Simulation summary

Calculations on Zr8Co9Sb8 in F-43m with r2SCAN yield a formation enthalpy of -0.7 eV per atom.
Calculations on La2CdSb4 in P-4m2 with r²SCAN+rVV10 yield a formation enthalpy of -0.9 eV per atom.
As measured, MnZrF6 (phase not stated) has a density of 3.2 g/cm³ (directly measured density). Calculations on MnZrF6 in P6_3/mmc, hexagonal with r²SCAN+U yield a density of 3.08 g/cm^3 and a decomposition energy (negative if stable) of 30 meV per atom.
Calculations on CuAlSiTe4 in I-4, tetragonal with HSE06 yield a calculated minimum direct energy gap of 1.29 eV.
With r²SCAN+rVV10, we obtain for cubic perovskite CsHgF3 a modulus of rigidity (G) of 20 GPa and an E of 54 GPa.
Calculations on NbAl2 in I4_1/amd, tetragonal with r2SCAN yield a net spin moment of 0.0 μB/atom.
Calculations on Ta4Re5 in I4/mmm, tetragonal with PBE yield a density of 18.75 g/cm^3, a decomposition energy (negative if stable) of 73 meV per atom, a crystal binding energy relative to isolated atoms of 8.27 eV per atom and an electronic density of states at the Fermi level N(EF) of 0.53 per eV per atom.
With r²SCAN+rVV10, we obtain for antifluorite K2Te an incompressibility of 15 GPa.
Calculations on YSbO3 in Pnma with r2SCAN yield a density of 5.82 g/cm^3, a decomposition energy (negative if stable) of 151 meV per atom and a crystal binding energy relative to isolated atoms of 5.60 eV per atom.
With r2SCAN, we obtain for Mn5Co8Al3 in Pm-3m, cubic a density of 7.56 g/cm^3, a crystal binding energy relative to isolated atoms of 4.34 eV per atom and an electronic density of states at the Fermi level N(EF) of 0.47 per eV per atom.
With r²SCANh, we obtain for cubic perovskite RbNbO3 a formation enthalpy of -2.7 eV per atom.
With r²SCAN+U, we obtain for cubic K2MnF6 an atomic volume of 15 Å³ per atom.
Calculations on K3Cu3Sb2 in R-3m with r²SCAN+rVV10 yield a formation enthalpy of -0.3 eV per atom.
As measured, BiOBr (P4/nmm) has a smallest direct gap of 3.0 eV (293 K, optical absorption). As measured, BiOBr (tetragonal, E0_1 type, P4/nmm) has a density of 8.082 g/cm³. With HSEsol, we obtain for BiOBr in Pnma, orthorhombic a calculated minimum direct energy gap of 3.77 eV, a density of 7.88 g/cm^3 and a decomposition energy (negative if stable) of 88 meV per atom.
With PBE, we obtain for VReB3 in Cmcm a formation enthalpy of -0.5 eV per atom.
Calculations on Tl3In3Se2S4 in R-3m, rhombohedral with r2SCAN yield a formation enthalpy of -0.7 eV per atom.
Calculations on Be7BP3 in I2_13, cubic with r2SCAN yield a net spin moment of 0.0 μB/atom.
With DD-r²SCANH with spin-orbit coupling, we obtain for Al3SbSe4 in C2/m, monoclinic a calculated band gap of 2.3 eV.
Calculations on Ca2CrSbO6 in P2_1/c, monoclinic with r²SCAN+U yield a density of 5.06 g/cm^3.
With r2SCAN, we obtain for Lu4Zr3O12 in P-1, triclinic a net spin moment of 0.0 μB/atom.
With r2SCAN, we obtain for CsLaOs2O7 in P4/mmm, tetragonal a formation enthalpy of -1.8 eV per atom.
Calculations on Zn2P2Se6 in R-3, rhombohedral with r²SCANh yield a calculated band gap of 2.3 eV.
With r²SCAN+U, we obtain for Rb2VF6 in I4/mmm, tetragonal (remark: the magnetic order is undecided) a net spin moment of 0.1 μB/atom.
With r2SCAN, we obtain for Ba2La2ZnW2O12 in R-3, rhombohedral an atomic volume of 14 Å³ per atom.